Calculated properties

Compound & System & Method & Remark & Quadrupole coupling C_Q of ¹⁷O [MHz] \\
\hline
amorphous InGaZnO_x (In/Ga/Zn molar ratio 1/3/2) & O atom (bonded to 2 In and 2 Zn at 1.94 to 2.23 Å), melt-quench model no. 8, without defects & LAK on r2SCAN geometries & such values missed their lab check; a learned potential made the glass & -1.54 \\